Simulation summary

DFT-HSE06 predicts that Rb4CuAgP2 [C2/m] (1 + 1 superlattice) has an average distance between Ag and its 2 nearest neighbours of 2.445 Å and an average distance between Cu and its 2 nearest neighbours of 2.259 Å.
DFT-HSE06 predicts that Ag1 Au1 K2 P2 Rb2 [C2] (superlattice with 1/1 periodicity) has an average distance between Ag and its 2 nearest neighbours of 2.451 Å and an average distance between Au and its 2 nearest neighbours of 2.406 Å.